Computed values

According to r2SCAN+rVV10//rev-vdW-DF2, the reaction CHCHCHCCHCH* → CHCHCCHCCH* + H* on Rh(100) (remark: the same calculation in rev-vdW-DF2 missed its lab check) has an energy barrier for the surface reaction from the adsorbed initial state of 0.58 eV.